Calculations on Mo2 Ni1 Si2 (C2/m, #12) (+2% [001] uniaxial strain) with r²SCAN yield a distance from Si to its farthest first-shell neighbor of 2.774 Å and a mean transverse normal strain of -0.624 %.

With PBEsol, we obtain for SrHSeBr (P63mc) a formation enthalpy of -1.31 eV/atom.

With PBEsol, we obtain for double perovskite Cs2NaYbCl6 a conduction-band effective mass of 1.14 m0.

With r²SCAN, we obtain for Sr2Cu2BiSb (P-4m2) (on the lattice of Ca2Cu2BiSb) an incompressibility of 80 GPa.